First-principles data

Ti2Ta4W (P-1) by DFT (r2SCAN) -> plasma energy 4.47 eV, Fermi velocity v_F (rms) 3.51 ×10⁵ m/s, figure of merit ρ_0λ 9.38 ×10⁻¹⁶ Ω m², lowest plasma frequency ω_p 4.23 eV, plasma frequency along the direction where it is highest 4.67 eV, ρλ along the most favorable axis 8.46 ×10⁻¹⁶ Ω m²
Cs2LiGaAs2 (Ibam) by r2SCAN+rVV10 shifted to the HSE06 gap -> long-wavelength refractive index 2.69, high-frequency dielectric constant 7.26, refractive index at 589 nm 3.19, long-wavelength Δn 0.213, double refraction for 589 nm light 0.467, direct optical absorption onset E_onset at 1 μm⁻¹ 2.09 eV
Cs3KMo2S8 (P-3m1) by r2SCAN+rVV10 -> zz component of the K electric-field-gradient tensor in its principal axis system -1.38 ×10²¹ V/m², EFG asymmetry (K) 0.00, abs(C_Q) for K 2.01 MHz, highest ν_NQR(K) 1.01 MHz, zz component of the Mo electric-field-gradient tensor in its principal axis system -2.05 ×10²¹ V/m², EFG asymmetry (Mo) 0.00
KAuTe3 (C2/c) by r2SCAN+rVV10 -> zz component of the K electric-field-gradient tensor in its principal axis system -0.96 ×10²¹ V/m², EFG asymmetry (K) 0.55, abs(C_Q) for K 1.40 MHz, highest ν_NQR(K) 0.733 MHz